Calculated properties

When InGa5N6 in P3m1 (+3% biaxial strain in the (0001) plane, other dimensions held) is calculated with r²SCAN, the hole mass (harmonic mean over directions) is 0.539 m_e, the energy relative to the unstrained cell is 27.54 meV/atom and the mean in-plane stress, positive in tension is 11.52 GPa.

We ran PBEsol on rhombohedral InO₃Sc in R3c, #161 and found that its hole mass (harmonic mean over directions) is 1.810 m_e.

When monoclinic CaO₈Ta₂Zr in C2, #5 ((100) in-plane biaxial strain of -1.5%) is calculated with PBEsol (remark: doubtful), the hole mass (harmonic mean over directions) is 2.056 m_e.

We ran PBE on fluorite MgF2 in Fm-3m (-1% uniaxial strain along [110]) (remark: doubtful) and found that its hole mass (harmonic mean over directions) is 2.027 m_e.

When alpha-GeSe in Pnma (-1.5% uniaxial strain along [001]) is calculated with LDA (remark: doubtful: the gap is so narrow that the bands may be inverted), the hole mass (harmonic mean over directions) is 0.243 m_e.

We ran TPSS on Sr2ZrTiO6 in Amm2 (remark: doubtful) and found that its hole mass (harmonic mean over directions) is 1.283 m_e.

We ran r²SCAN on Sc3Y2Al3N8 in Cm (-1.6% biaxial strain in the (010) plane) and found that its hole mass (harmonic mean over directions) is 0.658 m_e, its energy relative to the unstrained cell is 6.764 meV/atom and its mean in-plane stress, positive in tension is -5.942 GPa.

We ran LDA on tetragonal yttrium orthotantalate (YTaO₄) in P4/nbm, #125 (remark: doubtful) and found that its hole mass (harmonic mean over directions) is 3.443 m_e.